DFT results

At the DFT (r2SCAN) level, Pd5ZnSe (P4/mmm) shows an energy of formation of -0.34 eV per atom.

According to DFT (r2SCAN), CoGeAs (P21/c) has an elastic constant (C44) of 126 GPa, an elastic constant (C55) of 118 GPa, an elastic constant (C66) of 25.1 GPa, an elastic constant (C15) of 0.8 GPa, an elastic constant (C25) of 0.6 GPa and an elastic constant (C35) of -0.7 GPa.

At the r²SCAN+U level, La2CuZrO6 (P21/m) shows a volume of 13.3 Å³ per atom.

According to r²SCAN+rVV10, K2HgBr4 (Pbam) has a distance to the next valence band of 0.27 eV.

According to DFT (r2SCAN), CaPd9In2 (P4/mmm) has a permittivity at 633 nm (ε1) of -3.6 and a permittivity at 633 nm (ε2) of 22.

According to DFT (r2SCAN), CaZn3Al4 (P4/mmm) has a resistivity times mean free path along worst axis of 28.3 ×10⁻¹⁶ Ω m².

According to DFT (r2SCAN), Ir8PdZnB6 (Pmmm) has an interband ε2 (0.5 eV) of 51, an interband ε2 (0.75 eV) of 35, an interband ε2 (1 eV) of 24, an interband ε2 (1.25 eV) of 20, an interband ε2 (1.5 eV) of 16 and an interband ε2 (2 eV) of 15.

According to DFT (r2SCAN), NaCa2AcO4 (I4/mmm) has a volume of 15.4 Å³ per atom.